Formula	Space group	Functional	Largest clamped electro-optic coefficient [pm/V]	Maximum n³r (clamped) [pm/V]	Maximum clamped electro-optic figure of merit n³r/ε (ε along the field) [pm/V]
Bi4Au2O9	P-42_1c	at 0 K, r2SCAN+rVV10	1.67	29.2	1.19